Simulation summary

compound  symmetry  case  theory  remark  result
Tl2CdSnCl6  No. 146  Bi_{Sn} defect, 1 out of 4  HSE  doubtful: a missing or small moment may come from starting with too little spin, or none  computed max. energy gap near EF 2.658 eV; computed electronic gap between occupied and empty levels 0.000 eV
Sc2MnTiO6  R3  -  PBEsol+DMFT  -  highest long-lived on-site d-electron moment in the paramagnetic (PM) phase 4.787 Bohr magnetons; maximum short-time (τ = 0) d-shell moment 4.809 Bohr magnetons
Cd3HgZn2Se6  No. 8  -  HSE  -  computed max. energy gap near EF 1.337 eV; computed electronic gap between occupied and empty levels 1.337 eV
CdZn4S2Se3  No. 160  -  GGA-PBEsol  -  Debye temperature (elastic) 272.0 K